{"compound": "SiCl₄ adsorbed on (111)-oriented, Ni/Si-terminated NiSi after prior adsorption of 6.9 Cl atoms per nm²", "system": "surface cell area 1.16 nm²", "method": "rev-vdW-DF2", "net Bader charge of the adsorbate [e]": 0.00, "adsorbate-induced work function change [eV]": -0.04, "highest unscaled harmonic adsorbate frequency ω_max [cm^-1]": 591}
{"compound": "cyclo[C(CHCH3)CHCHCHCH] adsorbed on Si-terminated NiSi2(111) precovered with 15.6 Si per nm²", "system": "surface cell area 1.15 nm²", "method": "rev-vdW-DF2", "remark": "the surface itself rearranges; the layer rearranges into a lower form than its reference", "net Bader charge of the adsorbate [e]": -1.13, "adsorbate-induced work function change [eV]": -0.68, "highest unscaled harmonic adsorbate frequency ω_max [cm^-1]": 3124}